Calculated properties

The reaction CHO2* + H* → H2 + CO2* at a full inhibitor layer of HCOOH (bound by HCOOH + NH2* → CHO2* + NH3; 4.3 per nm²) on NH2/NH-terminated amorphous Si3N4 (4.3 NH2/nm², 4.3 NH/nm²) (surface cell area 1.16 nm²) was studied in r2SCAN+rVV10 (remark: one patch of a glass that a learned potential made; the slab has a lower form), where its q_Bader of the reacting N atom at the transition state equals -2.27 e and its q_Bader of the reacting C atom at the transition state equals 2.28 e.